Computed values

AgGe2AsSe6 in C2/c, No. 15 by r²SCAN+rVV10 shifted to the HSE06 gap => long-wavelength refractive index 3.20, high-frequency dielectric constant 10.2, refractive index at 589 nm 3.99, birefringence in the long-wavelength limit 0.463, refractive-index anisotropy at 589 nm 1.026, energy at which direct absorption first reaches 1 per micrometre 1.68 eV
Cr2RhN in R3m by r2SCAN => average net Bader charge per Cr atom 1.11 e, average net Bader charge per Rh atom -0.69 e, average net Bader charge per N atom -1.54 e
Ca2MnSnCl8 in P2/m, No. 10 by r²SCAN+U+rVV10 => chlorine 3p band centre (filled states only, valence band top at zero) -2.70 eV
Y3MgN in Pmmm, No. 47 by r2SCAN => resistivity × MFP, worst axis 72.6 ×10⁻¹⁶ Ω m²
Na2MgP2O7 in R32, No. 155 by r2SCAN => splitting of the top two valence bands 0.01 eV
Li2AgSnF8 in Cmmm by r2SCAN => hole effective mass along [100] 1.8 m_0
ordered KI0.5Br0.5 in Pmmn, No. 59 by r²SCAN+rVV10 => volume 39.0 Å³/atom
YRuPd2Ga4 in R-3m, No. 166 by r2SCAN => rigidity modulus 49.4 GPa, Young's modulus of elasticity 130 GPa, Poisson coefficient 0.32, calculated density 8.45 g/cm³, bulk modulus of elasticity 113 GPa, A^U 1.7
Fe2RuSi in Pmmm, No. 47 by r2SCAN => interband part of Im ε(ω) at a photon energy of 0.5 eV 44, interband part of Im ε(ω) at a photon energy of 0.75 eV 31, interband part of Im ε(ω) at a photon energy of 1 eV 31, interband part of Im ε(ω) at a photon energy of 1.25 eV 36, interband part of Im ε(ω) at a photon energy of 1.5 eV 32, interband part of Im ε(ω) at a photon energy of 2 eV 30
SrSn2S4 in Pnma, No. 62 by r²SCAN+rVV10 => rigidity modulus 12.1 GPa, Young's modulus of elasticity 32.9 GPa, Poisson coefficient 0.36, calculated density 3.69 g/cm³, bulk modulus of elasticity 38.9 GPa, A^U 0.55
Zr2MnZn6 in P-3m1 by r2SCAN => ΔE_f -0.24 eV per atom
RbNa2I3 in Immm, No. 71 by HSE06 => computed minimum direct band gap 4.43 eV, computed SOC-corrected band gap 4.24 eV, computed smallest direct gap including spin–orbit coupling (SOC) 4.24 eV
Yb2Co2SiC in Immm, No. 71 by r2SCAN => first-neighbor distance r(Co–C) 1.76 Å, first-neighbor distance r(Co–Si) 2.27 Å, first-neighbor distance r(Yb–C) 2.51 Å
Cs2TiP4O13 in P-1, No. 2 by r2SCAN => elastic stiffness C45 -2.3 GPa, elastic stiffness C46 -1.2 GPa, elastic stiffness C56 8.5 GPa
Hf2Zr3Cu3 in Immm, No. 71 by r2SCAN => resistivity × MFP, worst axis 26.2 ×10⁻¹⁶ Ω m², spin polarization of the current -17 %
Cs2Pb3Br8 in C2/m, No. 12 by r²SCAN+rVV10 => hole effective mass at 30° from the normal to the ab plane 5.3 m_0, b-axis hole mass m_h,b 6.9 m_0, hole effective mass along a direction 10° from [10−1] 14 m_0
MgVN2 in P2/c, No. 13 by r2SCAN => bulk elastic modulus 194 GPa
NbPdZn in Cmcm, No. 63 by r2SCAN => resistivity × MFP, worst axis 15.1 ×10⁻¹⁶ Ω m²
HfZr6Zn5 in Immm by r2SCAN => ΔE_f -0.20 eV per atom
RbHgAuS2 in P2/c, No. 13 by r²SCAN+rVV10 => S 3p electron count per atom (filled states) 5.0, sulfur 3p band centre (filled states only, valence band top at zero) -2.76 eV
AgScSnSe3 in Cmcm, No. 63 by r2SCAN => E_above_hull 50 meV per atom, atomisation energy per atom 3.92 eV per atom, calculated density 5.60 g/cm³, formation energy with SOC -0.956 eV per atom
FeCr(PO4)2 in R3, No. 146 by r²SCAN+U => average net Bader charge per Fe atom 2.04 e, average net Bader charge per Cr atom 2.00 e, average net Bader charge per P atom 3.90 e, average net Bader charge per O atom -1.48 e
Hf2Ni3Pt3 in Pmmm, No. 47 by r2SCAN => rigidity modulus 106 GPa, Young's modulus of elasticity 274 GPa, Poisson coefficient 0.30, calculated density 16 g/cm³, bulk modulus of elasticity 223 GPa, A^U 0.21
C12H9BrN2O in P-1, No. 2 by r²SCAN+rVV10 => computed minimum direct band gap 2.81 eV
ReSi2O3(PO4)3 in P-1 by r2SCAN => elastic stiffness C11 125 GPa, elastic stiffness C12 2.2 GPa, elastic stiffness C13 19.2 GPa, elastic stiffness C22 119 GPa, elastic stiffness C23 20.0 GPa, elastic stiffness C33 65.4 GPa
Ba2Sr6Ir in Fm-3m by r2SCAN => PDOS(E_F) of barium 5d orbitals per eV per atom of Ba 1.18, PDOS(E_F) of strontium 4d orbitals per eV per atom of Sr 0.56, PDOS(E_F) of iridium 5d orbitals per eV per atom of Ir 0.095
Ag2AuSbTe4 in P2/m by r²SCAN+rVV10 => ħω_p 3.87 eV, rms electron group velocity at E_F 6.66 ×10⁵ m/s, interconnect figure of merit ρλ 23.0 ×10⁻¹⁶ Ω m², minimum plasma frequency 2.55 eV, max. plasma freq. 4.47 eV, electrical resistivity times electron mean free path (ρ·λ) for transport along the best axis 17.5 ×10⁻¹⁶ Ω m²
Ni3Au2In2 in R-3m, No. 166 by HSE06 => computed bandgap 0.00 eV
RhPt2Ga8 in C2/m, No. 12 by r2SCAN => ΔE_f -0.42 eV per atom
BaCa2MnCl8 in P2/m, No. 10 by r²SCAN+U+rVV10 shifted to the HSE06 gap => energy at which direct absorption first reaches 1 per micrometre 6.21 eV, computed onset–gap separation (E_onset − E_gap) 0.68 eV, energy at which direct absorption first reaches 10 per micrometre 6.63 eV, direct-transition absorption coefficient α(589 nm) 0.00 per μm, ideal solar conversion efficiency of a 0.5 micron thick PV cell without phonon-assisted absorption 0.0 %
Ti5Sb3S in P6_3/mcm, No. 193 by r2SCAN => CIELAB lightness L* 75, redness (a*) 1, yellowness (b*) 4, chroma (C*_ab) 4
ZrPtAl in P-62c, No. 190 by r2SCAN => average QTAIM atomic volume of Zr 13.8 Å^3, average QTAIM atomic volume of Pt 30.7 Å^3, average QTAIM atomic volume of Al 8.7 Å^3